At the r2SCAN, Reuss's bound at 300 K level, monoclinic Mn2O2(SeO4) (C2) shows a Reuss bulk modulus at 300 K by r2SCAN of 49.2 GPa.